Calculated properties

r2SCAN on r2SCAN+rVV10 geometries run on aluminum substituted on the hafnium site at the 180° domain wall on (010) in ferroelectric Pca2_1 Hf0.5Zr0.5O2, with the tetragonal pattern kept and the polar layers in register, cations ordered in planes that alternate along c, at -1% biaxial strain across the polar axis, charge -1, defect at (0, 0, 0) of the non-polar parent's cell, one defect per 53 Å² of wall, wall moving with oxygen staying in its cation tetrahedron (remark: not checked against measurements) finished: domain-wall motion barrier without the defect, for the same wall area = 0.116 eV
r2SCAN+rVV10 run on Na_Zn substitutional defect at the 180° DW on (21-30) in wz-ZnO, an IDB* with a kink every 2½ cells, whose step moves those kinks, charge -1, one defect per 89 Å² of wall (remark: not checked against measurements) finished: domain-wall motion barrier without the defect, for the same wall area = 0.491 eV